DFT results

F on O's site next to Ti on Hf's site in monoclinic HfO2 [P21/c] (charge -1, spin 1, on the O site with 3 Hf at a mean 2.08 Å, about C1 symmetry, nucleus: Hf with 7 O at 2.07 to 2.27 Å, 3.31 Å from the atom with the most spin) was studied in DFT-HSE06 (remark: hardly checked against measurements for such a metal; the isotropic part lacks core polarization), where its A_iso(¹⁷⁷Hf) equals 2.91 MHz and its ¹⁷⁷Hf dipolar HFC A_dip (A∥ = A_iso + 2A_dip) equals -0.06 MHz.